DFT results

crystal; symmetry; functional; result
magnesium cyanamide; R3̄m, no. 166; r²SCAN+rVV10; "lowest optical vibration at Γ 263 cm⁻¹; highest vibration at Γ, with the longitudinal shift 2286 cm⁻¹"
spinel cobalt chromite; -; r²SCAN+U; lowest optical vibration at Γ 198 cm⁻¹
Ta₂MoN₅; C2/m, no. 12; DFT-r2SCAN; "lowest optical vibration at Γ -94 cm⁻¹; highest vibration at Γ, without the longitudinal shift 899 cm⁻¹"
Ni₄Pd; R3̄m, no. 166; r²SCAN+rVV10; "lowest optical vibration at Γ 73 cm⁻¹; highest vibration at Γ, without the longitudinal shift 294 cm⁻¹"
CsFe₂P₄; I4/mmm, no. 139; DFT-r2SCAN; "lowest optical vibration at Γ 105 cm⁻¹; highest vibration at Γ, without the longitudinal shift 364 cm⁻¹"
CoPd₅Pb₂Bi₂Se₄; C2, no. 5; DFT-r2SCAN; "lowest optical vibration at Γ 36 cm⁻¹; highest vibration at Γ, without the longitudinal shift 296 cm⁻¹"